DFT results

gaseous Al2(C6H11O)2Cl4 in the saturated vapor over solid Al2(C6H11O)2Cl4 (C6H11O has SMILES [O-]C1CCCCC1), P$\bar{1}$ phase, molecular solid, 1 formula unit in each primitive cell; rev-vdW-DF2 (remark: this method missed its lab check on differences between like compounds; melting and decomposition are ignored; this method overstates metal-organics' vapor pressures, on average over tenfold; this functional's sublimation energies depend on the pseudopotentials); vapour-phase mole fraction at the temperature where the vapour pressure reaches 1 Torr 1
one Cu atom on free-standing monolayer 1H-TaS2 with one S vacancy in the upper face; rev-vdW-DF2 (remark: the same calculation in r2SCAN+rVV10 missed its lab check); binding energy at the global-minimum site with respect to the free atom, positive if bound 3.07 eV; energy at the penetration transition state, referenced to the free atom -0.32 eV; relative energy of the deepest site (zero: Cu atom in its bulk) 0.53 eV; transition-state energy for passing through the sheet, relative to bulk Cu 3.28 eV; ΔE at the most stable site, relative to an adatom on the defect-free sheet -0.01 eV; transition-state energy of through-layer migration, adatom on the pristine layer as reference 2.74 eV
van der Waals bilayer of MoSSe in AbA BcB registry with the Se sides of its two Se-Mo-S layers facing each other, sites labeled bottom to top, uppercase for anions and lowercase for cations; r2SCAN+rVV10 (remark: not checked against measurements); zone-center VBM energy with the top-side vacuum level set to zero -6.063 eV; contribution of layer 1 from the bottom to the valence band maximum 45 %; contribution of layer 2 from the bottom to the valence band maximum 55 %; E$_{CBM}$(0.55 Γ→K) − E$_{vac}$ (top side) -4.611 eV; layer-projected weight of the conduction band minimum (CBM) on layer 1 from the bottom 56 %; layer-projected weight of the conduction band minimum (CBM) on layer 2 from the bottom 44 %
pristine Ru(0001), Hf(NO3)4 adsorbed on a full inhibitor layer of butanethiol (bound by BuSH → C4H9S* + ½ H2; 5.7 per nm²), less one molecule per cell,, 10 Pa gas pressure, 1.57 nm² cell; transition-state theory on optB88-vdW//r2SCAN+rVV10 (remark: not checked against measurements; the adsorbed precursor is ionized, so this holds only at about one per cell; with estimated vibrations); log10 of the equilibrium fractional coverage of the molecular (non-dissociated) precursor state at 250 °C, ignoring its reactions -2.1
monoclinic β-Ga$_2$O$_3$ (C2/m) with 8.33% of the Ga atoms replaced by Mo (3.2×10²¹ cm⁻³), r2SCAN cell dimensions of the dopant-free crystal, periodic neutral dopants on 6-coordinate sites with O ligands, spin-orbit effects excluded; HSE06 on r2SCAN geometries (remark: not checked against measurements); projection of the CBM state onto Mo 1.9 %; E$_c$(minority spin) − E$_c$(majority spin) 0.035 eV
gas-phase reaction YCp2(OtBu) → YCp2 + OtBu; CCSD(T)//PBE0-D3(BJ) (remark: not checked against measurements; the program warned about an electronic state); bond dissociation enthalpy at 298 K 499.6 kJ/mol
NMe3 adsorbed on bare β-Mo2N(001), coverage 0.69 per nm², intact; r2SCAN+rVV10 (remark: this method missed its lab check; the surface is metastable, as it has a lower form); adsorption energy, negative when adsorption is favourable -1.49 eV
cobalt atom replacing platinum in a free-standing 1T-PtSe$_2$ monolayer; r2SCAN+rVV10+SOC (remark: such values missed their lab check); acceptor ionization energy (0/-1) 0.47 eV; transition level ε(0/-1) measured down from the CBM 0.93 eV; Fermi-level position of the 0/-1 charge-state transition, with the vacuum level as zero -5.28 eV
additional Ba atom in carbon-doped oxide (SiCOH) with one methyl per Si atom, defect charge +2, energetically preferred site of each cell, arithmetic mean over cells; r2SCAN (remark: this method missed its lab check; the glass is a bond-switching model); NN distance around Ba 2.69 Å
unsupported 8-cation-layer Hf$_{0.5}$Zr$_{0.5}$O$_2$ (112) slab cleaved from the tetragonal P42/nmc phase, indexed using lattice parameters 3.6, 3.6 and 5.2 Å, Hf planes alternating with Zr planes, 3 exchange(s) of type O → 2 F per 37 Å² on each of the two surfaces; r2SCAN+rVV10 (remark: not checked against measurements; the film left that phase as it relaxed, and what it became depends on the search; the k-mesh can miss a band edge); VBM depth below the mean vacuum level of the two faces 9.79 eV; electron affinity E$_{vac}$ − E$_C$ (avg. of both sides) 4.96 eV; computed VBM–CBM gap (counting any surface states) 4.8 eV
unimolecular decomposition of SiH(NH$_2$)(g) to Si(NH$_2$)(g) and H(g); ωB97M-V//ωB97X-D3(BJ) (remark: not checked against measurements); bond dissociation energy at 0 K 3.24 eV
clean (110) surface of GaAs, surface As atom (bonded to 3 Ga, and to Si of the adsorbate; 0.4 Å below the adsorbate-free surface's top heavy atom) beside reacted SiH2Cl2 (split into ClH2Si (on As) and Cl (on Ga)), coverage = 0.74/nm2; HSE06 ΔSCF on r2SCAN+rVV10 geometries (remark: its lab check passed, but had no case like this; other products may be lower); XPS chemical shift of As 3d5/2 from the substrate component 0.54 eV